DFT results

Compound  Functional  Remark  ΔE relative to P3m1 [meV per atom]
3C-silicon carbide  revPBE  doubtful: it includes the strain energy of another functional's geometry  -766.9